Computed values

With ωB97M-V//PBE0-D3(BJ), we obtain for gaseous WCl2 (remark: a ground state's spin is unsure) an E(triplet) − E(quintet) of 7.3 kJ/mol and an energy of the broken-symmetry singlet relative to the quintet of 41.3 kJ/mol.

With r²SCAN-D4//PBE0-D3(BJ), we obtain for gaseous Fe(triaz)2 (triaz: 1,3-diisopropyltriazenido) an E(triplet) − E(quintet) of 19.6 kJ/mol.